According to HSE06, a nearest-neighbor Ta(Hf)–Y(Hf) pair in ferroelectric orthorhombic hafnia (charge -1, spin 1/2, about C1 symmetry, nucleus: Ta with 7 O at 1.95 to 2.29 Å, part of the defect and with the most spin) (remark: transition-metal guests' couplings missed their lab check; much of the isotropic part may be the PAW potential's error; the PAW potential made test molecules' isotropic parts too large; the electron may be partly the host's own; the orbital term is left out, and may be large; the isotropic part lacks core polarization; in a test radical the isotropic part was over 25% off the all-electron value) has a principal ¹⁸¹Ta HFCC (lowest in magnitude) of -398 MHz, a principal ¹⁸¹Ta HFCC (second largest in magnitude) of -408 MHz and a ¹⁸¹Ta A-tensor principal component with the largest absolute value of -632 MHz.
At the HSE06 level, Al on Zr's site next to Ta on Zr's site in monoclinic ZrO2 [P21/c] (charge +1, spin 1/2, about C1 symmetry, nucleus: Ta with 7 O at 1.95 to 2.26 Å, part of the defect, 4.04 Å from the atom with the most spin) (remark: transition-metal guests' couplings missed their lab check; a lower, rearranged state exists; the PAW potential made test molecules' isotropic parts too large; the isotropic part lacks core polarization; in a test radical the isotropic part was over 25% off the all-electron value) shows a principal ¹⁸¹Ta HFCC (lowest in magnitude) of 0.52 MHz, a principal ¹⁸¹Ta HFCC (second largest in magnitude) of 0.66 MHz and a ¹⁸¹Ta A-tensor principal component with the largest absolute value of 1.38 MHz.